Calculated properties

## MoNbS4 (C2/m), two-dimensional structure, layer number N = 1
PBE+D3(BJ) results
work function φ: 6.00 eV